Compound, System, Method, Remark, Result
a free-standing (110) film of 6 cation layers cut from tetragonal (P42/nmc) Hf0.5Zr0.5O2, "indexed on a 3.6 × 3.6 × 5.2 Å cell, Hf and Zr in alternate planes, with 3 H2O taken up on each face per 26 Å² cell", one-shot HSE06 on r²SCAN+rVV10 orbitals and geometries, the same calculation in r2SCAN+rVV10 missed its lab check; the bare film is only metastable, adsorption energy per H2O relative to the bare film (negative if favorable) -1.195 eV
free-standing (010) slab of polar orthorhombic (Pca21) ZrO2 with 6 cation layers, "polar axis along c, 2 O replaced by NH on each surface per 27 Å² cell", r²SCAN+rVV10, not checked against measurements; the bare film is only metastable, "reaction energy relative to the bare film per O replaced by NH, with NH3 consumed and H2O released (negative if favorable) 0.921 eV"
free-standing (112) slab of tetragonal (P42/nmc) HfO2 with 8 cation layers, "1 O replaced with 1 NH per face per 36 Å² surface unit cell, indices based on a 3.6 × 3.6 × 5.2 Å unit cell", PBEsol on r²SCAN+rVV10 geometries, not checked against measurements; the bare film is only metastable; it may have no barrier to the lower form; only metastable, "reaction energy relative to the bare film per O replaced by NH, with NH3 consumed and H2O released (negative if favorable) 0.591 eV"